{"compound": "Sc5FeS6", "space_group": "P-31m, trigonal", "method": "rev-vdW-DF2", "remark": "not the ground state; doubtful: it includes the strain energy of another functional's geometry", "E_form [eV atom⁻¹]": -1.78}
{"compound": "CaAg2GeS4", "space_group": "I222", "system": "-0.75% uniaxial strain along [100]", "method": "r²SCAN", "atomic volume [Å3/atom]": 21.9}